Q: What does r2SCAN + SOC give for FePd6Ga (space group P4/mmm)?
A: The μ_orb of Fe (spins ∥ c) is 0.054 Bohr magnetons and the local orbital moment on Fe for spin quantisation along the a axis is 0.056 Bohr magnetons.

Task: estimate the r2SCAN + SOC result for La6FeTe2 (space group P-62m).
Answer: μ_orb of Fe (spins ∥ [120]) 0.050 Bohr magnetons

Q: What does r2SCAN + SOC give for orthorhombic MnP (space group Pnma)?
A: The m_orb(Mn) for M ∥ b is 0.018 Bohr magnetons and the m_L(Mn) with the spin axis along [−0.41 0 1] is 0.018 Bohr magnetons.

Task: estimate the r2SCAN + SOC result for trigonal Br6 In1 Mn1 Y1 (space group P-31c).
Answer: μ_orb of Mn (spins ∥ c) 0.013 Bohr magnetons and μ_orb of Mn (spins ∥ [1 −1 0]) 0.012 Bohr magnetons

Task: estimate the r2SCAN + SOC result for trigonal Br2 Mn1 (space group P-3m1).
Answer: μ_orb of Mn (spins ∥ c) 0.012 Bohr magnetons, μ_orb of Br (spins ∥ c) 0.002 Bohr magnetons, local orbital moment on Mn for spin quantisation along the a axis 0.012 Bohr magnetons and local orbital moment on Br for spin quantisation along the a axis 0.003 Bohr magnetons

Q: What does r2SCAN + SOC give for tetragonal Fe1 Mn1 Ru2 (space group P4/mmm)?
A: The m_orb(Mn) for M ∥ b is 0.026 Bohr magnetons, the m_orb(Fe) for M ∥ b is 0.062 Bohr magnetons, the m_orb(Ru) for M ∥ b is 0.012 Bohr magnetons, the local orbital moment on Mn for spin quantisation along the a axis is 0.026 Bohr magnetons, the local orbital moment on Fe for spin quantisation along the a axis is 0.059 Bohr magnetons and the local orbital moment on Ru for spin quantisation along the a axis is 0.011 Bohr magnetons.

Task: estimate the r2SCAN + SOC result for antiperovskite Mn3IrN (space group Pm-3m).
Answer: μ_orb of Mn (spins ∥ c) 0.036 Bohr magnetons, μ_orb of Ir (spins ∥ c) -0.003 Bohr magnetons and local orbital moment on Mn for spin quantisation along the a axis 0.035 Bohr magnetons

Q: What does r2SCAN + SOC give for trigonal I6 K1 Mn1 Sb1 (space group P312)?
A: The m_L(Mn) with the spin axis along [0 1 0.12] is 0.028 Bohr magnetons and the μ_orb of Mn (spins ∥ [210]) is 0.028 Bohr magnetons.

Task: estimate the r2SCAN + SOC result for tetragonal Co8 Fe1 (space group I4/mmm).
Answer: μ_orb of Fe (spins ∥ c) 0.060 Bohr magnetons and local orbital moment on Fe for spin quantisation along the a axis 0.058 Bohr magnetons

Q: What does r2SCAN + SOC give for Fe3Rh (space group P4/mmm)?
A: The μ_orb of Rh (spins ∥ c) is 0.061 Bohr magnetons and the local orbital moment on Rh for spin quantisation along the a axis is 0.061 Bohr magnetons.

Task: estimate the r2SCAN + SOC result for tetragonal Co1 P1 Y1 (space group I41md).
Answer: μ_orb of Y (spins ∥ c) -0.005 Bohr magnetons and local orbital moment on Y for spin quantisation along the a axis -0.007 Bohr magnetons

Q: What does r2SCAN + SOC give for tetragonal Fe4 Ge1 (space group I4/m)?
A: The μ_orb of Fe (spins ∥ c) is 0.068 Bohr magnetons and the local orbital moment on Fe for spin quantisation along the a axis is 0.058 Bohr magnetons.

Task: estimate the r2SCAN + SOC result for monoclinic Ti1 V1 Zn1 (space group P21/m).
Answer: μ_orb of Ti (spins ∥ [1 0 −3]) -0.008 Bohr magnetons and μ_orb of V (spins ∥ [1 0 −3]) -0.015 Bohr magnetons

Q: What does r2SCAN + SOC give for monoclinic Mn1 P1 S3 (space group C2/m)?
A: The m_L(Mn) with the spin axis along [0.52 0 1] is 0.005 Bohr magnetons and the m_orb(Mn) for M ∥ b is 0.006 Bohr magnetons.

Task: estimate the r2SCAN + SOC result for MnFeIrAl (space group F-43m).
Answer: μ_orb of Mn (spins ∥ [1 −1 1]) 0.037 Bohr magnetons, μ_orb of Ir (spins ∥ [1 −1 1]) -0.005 Bohr magnetons and μ_orb of Fe (spins ∥ [110]) 0.052 Bohr magnetons

Q: What does r2SCAN + SOC give for monoclinic ordered MnTe0.5Se1.5 (space group Pm)?
A: The m_L(Te) with the spin axis along [0.09 0 1] is 0.041 Bohr magnetons and the m_orb(Te) for M ∥ b is 0.039 Bohr magnetons.

Task: estimate the r2SCAN + SOC result for Mn2NiRh9 (space group P4/mmm).
Answer: μ_orb of Mn (spins ∥ c) 0.022 Bohr magnetons and local orbital moment on Mn for spin quantisation along the a axis 0.026 Bohr magnetons

Task: estimate the r2SCAN + SOC result for orthorhombic Fe14 Ga1 Ir1 (space group Cmmm).
Answer: μ_orb of Ir (spins ∥ c) 0.082 Bohr magnetons, μ_orb of Ga (spins ∥ c) -0.002 Bohr magnetons, m_orb(Ir) for M ∥ b 0.077 Bohr magnetons and m_orb(Ga) for M ∥ b -0.001 Bohr magnetons

Task: estimate the r2SCAN + SOC result for rhombohedral Cr3 Mg2 Mn1 S8 (space group R-3m).
Answer: μ_orb of Cr (spins ∥ c) -0.017 Bohr magnetons and local orbital moment on Cr for spin quantisation along the a axis -0.017 Bohr magnetons

Q: What does r2SCAN + SOC give for orthorhombic B4 Fe1 Zr1 (space group Cmmm)?
A: The μ_orb of Fe (spins ∥ c) is 0.039 Bohr magnetons and the μ_orb of Fe (spins ∥ [1 −4 0]) is 0.027 Bohr magnetons.

Q: What does r2SCAN + SOC give for tetragonal Fe2 Mn1 (space group I4/mmm)?
A: The μ_orb of Mn (spins ∥ c) is 0.006 Bohr magnetons, the μ_orb of Fe (spins ∥ c) is 0.053 Bohr magnetons, the local orbital moment on Mn for spin quantisation along the a axis is 0.006 Bohr magnetons and the local orbital moment on Fe for spin quantisation along the a axis is 0.048 Bohr magnetons.

Task: estimate the r2SCAN + SOC result for FeCo2Pd6 (space group C2/m).
Answer: m_orb(Fe) for M ∥ b 0.054 Bohr magnetons, μ_orb of Fe (spins ∥ [1 0 −4]) 0.051 Bohr magnetons and μ_orb of Co (spins ∥ [1 0 −4]) 0.078 Bohr magnetons

Task: estimate the r2SCAN + SOC result for orthorhombic Co6 Fe5 Ir1 (space group Cmmm).
Answer: local orbital moment on Ir for spin quantisation along the a axis 0.188 Bohr magnetons and μ_orb of Ir (spins ∥ c) 0.179 Bohr magnetons

Q: What does r2SCAN + SOC give for tetragonal Ir1 Mn1 Rh6 (space group P4/mmm)?
A: The local orbital moment on Mn for spin quantisation along the a axis is 0.025 Bohr magnetons and the m_orb(Mn) for M ∥ b is 0.028 Bohr magnetons.

Q: What does r2SCAN + SOC give for monoclinic Ca2 Co2 Ge2 N1 (space group C2/m)?
A: The m_L(Co) with the spin axis along [0.44 0.75 1] is 0.066 Bohr magnetons and the m_L(Co) with the spin axis along [0.81 1 −0.53] is 0.055 Bohr magnetons.

Q: What does r2SCAN + SOC give for tetragonal Fe1 Mg2 Pd9 (space group P4/mmm)?
A: The local orbital moment on Fe for spin quantisation along the a axis is 0.059 Bohr magnetons.

Task: estimate the r2SCAN + SOC result for monoclinic Ce1 Cl6 Mn1 (space group C2/m).
Answer: m_L(Mn) with the spin axis along [1 0 0.98] 0.004 Bohr magnetons and m_orb(Mn) for M ∥ b 0.005 Bohr magnetons

Task: estimate the r2SCAN + SOC result for tetragonal Fe1 Ni1 Ta4 (space group P4/mcc).
Answer: μ_orb of Ta (spins ∥ c) -0.007 Bohr magnetons, μ_orb of Fe (spins ∥ c) 0.094 Bohr magnetons and μ_orb of Ni (spins ∥ c) 0.012 Bohr magnetons

Task: estimate the r2SCAN + SOC result for orthorhombic Fe1 Mn3 V4 (space group Pmmm).
Answer: μ_orb of Fe (spins ∥ c) 0.043 Bohr magnetons and m_orb(Fe) for M ∥ b 0.041 Bohr magnetons

Q: What does r2SCAN + SOC give for MnPd4Pt (space group Cmmm)?
A: The m_orb(Mn) for M ∥ b is 0.019 Bohr magnetons, the m_orb(Pt) for M ∥ b is 0.060 Bohr magnetons, the local orbital moment on Mn for spin quantisation along the a axis is 0.019 Bohr magnetons and the local orbital moment on Pt for spin quantisation along the a axis is 0.118 Bohr magnetons.

Task: estimate the r2SCAN + SOC result for trigonal Ca1 Fe1 O6 Te1 (space group P-31c).
Answer: m_L(Fe) with the spin axis along [0 1 −0.40] 0.001 Bohr magnetons and m_L(Fe) with the spin axis along [0 1 0.64] 0.015 Bohr magnetons

Q: What does r2SCAN + SOC give for tetragonal Ca1 Co2 Ge1 P1 (space group I4mm)?
A: The μ_orb of Co (spins ∥ [1 −1 0]) is 0.030 Bohr magnetons and the μ_orb of Co (spins ∥ [110]) is 0.021 Bohr magnetons.